Calculated properties

Crystal & Space group & Functional & Formation energy [eV per atom] \\
\hline
Li3YAs2 & P-3m1 & r²SCAN & -1.16 \\
Nb$_{2}$BSe & P6$_{3}$/mmc, #194 & r²SCAN & -0.85 \\
B$_{3}$ON$_{2}$F & Cm, #8 & r²SCAN+rVV10 & -1.94 \\
AgSi2BP4 & I-42m & HSE06+D3 & -0.18 \\